Calculated properties

Calculations on Pca2₁ ZrO$_2$ with 18.8% Tb on cation sites, compensated by vacancies on 4.69% of O sites (zero pressure, one Zr$_{26}$Tb$_6$O$_{61}$ SQS) with r2SCAN+rVV10 (remark: the polar phase is strongly distorted; a more distorted form of the stress-free polar phase is lower) yield an effective coordination number of Tb of 6.4, a mean bond length of Tb of 2.299 Å, an effective coordination number of Zr of 6.5, a mean bond length of Zr of 2.144 Å, an effective coordination number of O of 3.4 and a mean bond length of O of 2.163 Å.